Simulation summary

We ran r2SCAN molecular dynamics on the recoil ejection of Pd from the surface of uncovered Pd(111) substrate (outermost Pd atom (9 Pd–Pd bonds to the surface) given a recoil energy of 5.729 eV along the outward normal, 0.79 nm² cell, 0 K, single trajectory) and found that its max. Pd restoring force is 1.95 eV/Å, its displacement of Pd along the outward surface normal at the maximum restoring force is 1.95 angstrom, its ejection angle from the surface normal as the Pd clears the surface is 0 deg, its E∥ of Pd as it clears the surface is 0.00 eV, its Ek(slab) when the Pd gets clear of the surface is 0.18 eV and its maximum atomic displacement in the slab as the Pd atom clears the surface is 0.16 angstrom.